Crystal  Space group  Method  Mean interatomic distance between beryllium and its 4 nearest neighbouring atoms [Å]
Mg₃BeP₂N₆  P1, No. 1  DFT (r2SCAN)  1.819